First-principles data

1. C10H10Cl2HgN6O2 (P-1), at 4.5 GPa: HSE06+D3(BJ) computed bandgap energy 3.12 eV
2. MgHgZn2S4 (I-42m): DFT-HSE06 computed bandgap energy 2.69 eV
3. Ca6Tl2O (Fm-3m): r²SCAN+D3(BJ)-ATM computed bandgap energy 0.00 eV
4. rutile VO₂: BEEF-vdW computed bandgap energy 0.00 eV; vs expt.: VO2 (monoclinic): band gap = 0.7 eV (semiconducting phase below 67 C)
5. Pb₃STe₂ (P3m1): GW (G0W0@PBE) computed bandgap energy 1.12 eV
6. CrCoPt₂ (P4/mmm): DFT-HSE06 computed bandgap energy 0.00 eV
7. InAl₄PSb₄ (I-4): DFT-HSE06 computed bandgap energy 1.78 eV
8. TaW₅Mo (Fmm2), -4.5% biaxial strain in the (001) plane, other dimensions held: DFT-PBEsol computed bandgap energy 0.00 eV
9. W₃VS₈ (P-6m2), on the lattice of W3VSe8: DFT-HSE06 computed bandgap energy 0.00 eV
10. PtHgF6 (R-3): DFT-PBEsol computed bandgap energy 1.75 eV
11. chalcopyrite AgTlTe₂: r²SCANh (remark: doubtful: the k-mesh, or the interpolation on it, may be too coarse) computed bandgap energy 0.17 eV; vs expt.: AgTlTe2 (phase not stated): band gap = 0.6 eV
12. MgZn3S2Te2 (R3m): r²SCANh computed bandgap energy 1.51 eV
13. Zn₆S₂Se₃Te (Pm): DFT (LDA) computed bandgap energy 0.76 eV
14. BeCd₅Te₆ (P3m1), -1.2% biaxial strain in the (11-20) plane: TPSS computed bandgap energy 1.08 eV
15. Pb₂GeF₈ (C2/m): GW (G0W0@PBEsol) computed bandgap energy 7.34 eV
16. Rh3Al (Pmmn), on the lattice of Cu3Al: OFR2 computed bandgap energy 0.00 eV